| compound | symmetry | theory | result |
|---|---|---|---|
| tetragonal Zr₈Co₂NiPt intermetallic | P422 | r²SCAN | mean atomic volume 19 Å^3/atom |
| orthorhombic radium strontium telluride Ra₃SrTe₄ | Cmmm | TASK | calculated lowest direct band-gap energy E_dir 3.316 eV |